Calculations on a Cr_Ga center in InGaZnO4 (IGZO) (P2/m) (Ga and Zn ordered in rows, charge 0, spin 3/2, about Cs symmetry, nucleus: Cr with 5 O at 1.90 to 2.04 Å, part of the defect and with the most spin) with HSE06 (remark: not checked against measurements) yield an eQV_zz/h at the ⁵³Cr nucleus of -17.8 MHz and a quadrupole asymmetry parameter of 0.06.